Relaxed structures from a DFT study of S on O's site in In2O3 (Ia-3)

They can include metastable forms, forms that only their symmetry keeps from distorting, and reference structures, such as a clean host or a free molecule. Many lattices were held, and may come from another functional. Learned potentials proposed many of the starting structures, and made any amorphous part.

A supercell with the defect (32 In, 47 O and 1 S atoms, charge +2), relaxed in r2SCAN:
80
Lattice="0 10.157 0 0 0 -10.157 -10.157 0 0" pbc="T T T"
In -7.623 7.962 -10.153
In -10.142 0.011 -10.139
In -2.541 2.188 -10.145
In -7.646 2.837 -10.123
In -5.197 5.023 -10.076
In -10.119 5.07 -10.067
In -2.468 7.348 -10.064
In -5.064 10.118 -10.134
O -6.491 1.315 -9.18
O -8.711 6.418 -9.173
O -1.401 8.861 -9.16
O -3.667 3.722 -9.15
O -4.091 6.484 -8.93
O -0.964 1.437 -8.815
O -9.169 3.636 -8.794
O -6.034 8.708 -8.833
O -3.727 0.946 -8.734
O -6.43 4.056 -8.672
O -1.328 6.068 -8.691
O -8.802 9.189 -8.732
In -5.06 2.506 -7.942
In -10.124 7.646 -7.943
In -2.181 0.006 -7.607
In -7.962 5.071 -7.615
In -2.882 5.074 -7.615
In -7.266 10.156 -7.62
In -10.138 2.515 -7.277
In -5.065 7.635 -7.3
O -6.423 6.082 -6.579
O -8.809 0.962 -6.503
O -1.337 4.094 -6.521
O -3.728 9.191 -6.515
O -6.044 1.447 -6.414
O -9.171 6.51 -6.434
O -0.965 8.721 -6.409
O -4.104 3.658 -6.328
O -1.415 1.316 -6.051
O -3.678 6.413 -6.068
O -6.492 8.834 -6.067
O -8.726 3.737 -6.049
In -10.13 5.088 -5.152
In -5.198 5.091 -5.155
In -5.068 0.044 -5.121
In -7.631 2.188 -5.083
In -2.505 2.841 -5.136
In -7.654 7.314 -5.129
In -2.547 7.958 -5.087
In -10.153 10.15 -5.089
O -1.355 6.437 -4.157
O -3.685 1.48 -4.068
O -6.523 3.729 -4.1
O -8.727 8.835 -4.121
O -0.981 3.582 -3.787
O -6.158 6.528 -3.809
O -4.129 8.815 -3.777
O -6.442 0.935 -3.675
O -9.2 1.423 -3.74
O -1.362 9.197 -3.663
O -8.88 6.039 -3.638
O -4.003 4.341 -3.368
In -10.132 7.692 -2.898
In -5.202 2.458 -2.814
In -7.983 0.011 -2.543
In -2.888 0.002 -2.545
In -7.333 5.078 -2.541
In -1.622 5.089 -2.521
In -5.253 7.755 -2.334
In -10.139 2.471 -2.17
S -3.924 5.503 -2.156
O -1.361 0.948 -1.41
O -8.867 4.118 -1.427
O -6.444 9.24 -1.413
O -4.121 1.365 -1.326
O -6.142 3.61 -1.309
O -9.182 8.749 -1.337
O -0.923 6.604 -1.245
O -8.731 1.325 -0.958
O -6.492 6.437 -0.989
O -3.685 8.638 -1.035
O -1.341 3.707 -0.914

A supercell with the defect (32 In, 47 O and 1 S atoms, charge +2), relaxed in HSE06:
80
Lattice="0 10.157 0 0 0 -10.157 -10.157 0 0" pbc="T T T"
In -7.62 7.958 -10.155
In -10.139 0.015 -10.138
In -2.541 2.189 -10.145
In -7.643 2.835 -10.124
In -5.194 5.018 -10.074
In -10.113 5.071 -10.062
In -2.457 7.359 -10.051
In -5.069 10.119 -10.135
O -6.491 1.314 -9.172
O -8.707 6.417 -9.165
O -1.39 8.866 -9.15
O -3.667 3.719 -9.142
O -4.077 6.478 -8.934
O -0.969 1.436 -8.817
O -9.158 3.636 -8.796
O -6.037 8.706 -8.836
O -3.729 0.95 -8.736
O -6.425 4.055 -8.673
O -1.319 6.076 -8.684
O -8.8 9.184 -8.734
In -5.061 2.505 -7.938
In -10.117 7.65 -7.934
In -7.27 0 -7.62
In -2.186 0.006 -7.608
In -7.958 5.071 -7.614
In -2.876 5.075 -7.614
In -10.137 2.516 -7.283
In -5.066 7.635 -7.304
O -6.421 6.085 -6.578
O -8.812 0.97 -6.502
O -1.334 4.088 -6.52
O -3.731 9.187 -6.514
O -6.05 1.447 -6.413
O -9.16 6.513 -6.428
O -0.971 8.723 -6.407
O -4.096 3.663 -6.325
O -1.413 1.313 -6.062
O -8.733 3.741 -6.058
O -3.68 6.416 -6.075
O -6.494 8.835 -6.076
In -10.129 5.092 -5.152
In -5.203 5.093 -5.157
In -5.073 0.042 -5.121
In -7.638 2.193 -5.085
In -2.5 2.831 -5.146
In -7.649 7.318 -5.123
In -2.548 7.957 -5.088
In -10.154 10.151 -5.09
O -1.348 6.439 -4.151
O -3.691 1.487 -4.069
O -6.536 3.732 -4.099
O -8.73 8.838 -4.117
O -1.001 3.588 -3.782
O -6.156 6.534 -3.808
O -4.123 8.823 -3.774
O -6.447 0.942 -3.678
O -9.201 1.423 -3.74
O -1.363 9.192 -3.664
O -8.878 6.045 -3.636
O -4.05 4.35 -3.357
In -10.129 7.694 -2.897
In -5.208 2.454 -2.815
In -7.983 0.012 -2.544
In -2.886 0.003 -2.545
In -7.332 5.077 -2.541
In -1.62 5.095 -2.514
In -5.242 7.751 -2.329
In -10.138 2.474 -2.17
S -3.924 5.487 -2.159
O -1.36 0.955 -1.409
O -8.865 4.116 -1.427
O -6.442 9.231 -1.417
O -4.117 1.355 -1.329
O -6.142 3.602 -1.307
O -9.176 8.752 -1.337
O -0.929 6.603 -1.243
O -8.732 1.327 -0.964
O -6.486 6.43 -0.992
O -3.683 8.633 -1.029
O -1.331 3.71 -0.91

A supercell with the defect (32 In, 47 O and 1 S atoms, charge +2), relaxed in PBEsol:
80
Lattice="0 10.157 0 0 0 -10.157 -10.157 0 0" pbc="T T T"
In -7.622 7.963 -10.155
In -10.141 0.013 -10.139
In -2.542 2.186 -10.145
In -7.644 2.839 -10.124
In -5.191 5.021 -10.077
In -10.116 5.072 -10.067
In -2.467 7.348 -10.064
In -5.064 10.119 -10.134
O -6.487 1.317 -9.178
O -8.71 6.42 -9.169
O -1.395 8.86 -9.158
O -3.668 3.721 -9.147
O -4.085 6.481 -8.927
O -0.967 1.434 -8.815
O -9.165 3.637 -8.794
O -6.037 8.71 -8.833
O -3.726 0.947 -8.736
O -6.429 4.055 -8.675
O -1.326 6.069 -8.69
O -8.801 9.188 -8.735
In -5.06 2.506 -7.942
In -10.123 7.646 -7.943
In -2.181 0.006 -7.607
In -7.963 5.07 -7.615
In -2.882 5.074 -7.613
In -7.266 10.156 -7.621
In -10.139 2.515 -7.277
In -5.065 7.635 -7.301
O -6.424 6.083 -6.578
O -8.81 0.963 -6.502
O -1.337 4.091 -6.517
O -3.728 9.19 -6.513
O -6.049 1.447 -6.415
O -9.169 6.508 -6.433
O -0.969 8.722 -6.41
O -4.1 3.659 -6.329
O -1.412 1.317 -6.054
O -8.731 3.736 -6.053
O -3.682 6.414 -6.069
O -6.489 8.831 -6.07
In -5.2 5.089 -5.156
In -5.069 0.044 -5.122
In -7.636 2.188 -5.084
In -2.505 2.84 -5.135
In -10.131 5.087 -5.148
In -7.651 7.312 -5.127
In -2.549 7.959 -5.088
In -10.154 10.149 -5.09
O -1.355 6.439 -4.155
O -3.689 1.478 -4.068
O -6.529 3.728 -4.1
O -8.728 8.836 -4.121
O -0.986 3.584 -3.783
O -6.156 6.525 -3.806
O -4.125 8.817 -3.775
O -6.445 0.936 -3.681
O -9.202 1.422 -3.74
O -1.363 9.194 -3.666
O -8.876 6.043 -3.64
O -4.018 4.339 -3.37
In -10.13 7.691 -2.9
In -5.205 2.458 -2.818
In -7.986 0.013 -2.545
In -2.888 0.003 -2.545
In -7.329 5.078 -2.541
In -1.632 5.094 -2.515
In -5.25 7.756 -2.33
In -10.139 2.475 -2.168
S -3.935 5.502 -2.156
O -1.36 0.951 -1.407
O -8.863 4.117 -1.423
O -6.445 9.242 -1.411
O -4.119 1.362 -1.329
O -6.141 3.611 -1.312
O -9.178 8.752 -1.339
O -0.918 6.608 -1.242
O -8.732 1.327 -0.96
O -6.485 6.438 -0.99
O -3.687 8.639 -1.033
O -1.339 3.708 -0.909

A supercell with the defect (32 In, 47 O and 1 S atoms, charge +2), relaxed in RPBE:
80
Lattice="0 10.157 0 0 0 -10.157 -10.157 0 0" pbc="T T T"
In -7.626 7.967 -10.155
In -10.145 0.011 -10.14
In -2.545 2.186 -10.146
In -7.645 2.839 -10.12
In -5.195 5.029 -10.075
In -10.121 5.069 -10.072
In -2.472 7.333 -10.081
In -5.057 10.113 -10.13
O -6.494 1.31 -9.184
O -3.66 3.73 -9.156
O -8.701 6.413 -9.178
O -1.415 8.86 -9.172
O -4.093 6.494 -8.932
O -0.964 1.444 -8.821
O -9.174 3.626 -8.798
O -6.035 8.697 -8.837
O -3.73 0.943 -8.724
O -6.425 4.057 -8.662
O -1.325 6.062 -8.686
O -8.81 9.194 -8.724
In -10.129 7.644 -7.952
In -5.058 2.507 -7.945
In -2.178 0.002 -7.609
In -7.967 5.071 -7.616
In -2.884 5.073 -7.615
In -7.264 10.156 -7.621
In -10.139 2.511 -7.273
In -5.063 7.633 -7.299
O -6.417 6.078 -6.589
O -8.814 0.957 -6.511
O -1.333 4.093 -6.531
O -3.733 9.192 -6.525
O -6.045 1.459 -6.411
O -9.178 6.516 -6.433
O -0.966 8.708 -6.407
O -4.106 3.648 -6.325
O -3.67 6.405 -6.063
O -6.496 8.838 -6.064
O -1.426 1.309 -6.047
O -8.714 3.739 -6.046
In -10.132 5.084 -5.151
In -5.191 5.09 -5.151
In -5.064 0.048 -5.124
In -7.63 2.186 -5.081
In -2.506 2.845 -5.133
In -7.653 7.31 -5.134
In -2.552 7.958 -5.088
In -10.154 10.147 -5.091
O -1.373 6.428 -4.165
O -3.679 1.474 -4.066
O -6.52 3.733 -4.097
O -8.717 8.838 -4.126
O -0.974 3.567 -3.793
O -6.152 6.533 -3.813
O -4.128 8.804 -3.784
O -6.436 0.93 -3.671
O -9.204 1.432 -3.747
O -1.358 9.196 -3.658
O -8.883 6.035 -3.634
O -3.966 4.344 -3.354
In -10.131 7.687 -2.904
In -5.197 2.462 -2.814
In -7.988 0.014 -2.545
In -2.891 0 -2.545
In -7.328 5.079 -2.539
In -1.635 5.085 -2.526
In -5.258 7.76 -2.331
In -10.14 2.473 -2.167
S -3.934 5.528 -2.136
O -1.356 0.944 -1.419
O -8.872 4.12 -1.435
O -6.444 9.254 -1.414
O -4.121 1.373 -1.32
O -6.136 3.605 -1.304
O -9.185 8.741 -1.336
O -0.914 6.61 -1.247
O -8.723 1.322 -0.956
O -6.498 6.438 -0.987
O -3.683 8.643 -1.037
O -1.361 3.714 -0.909
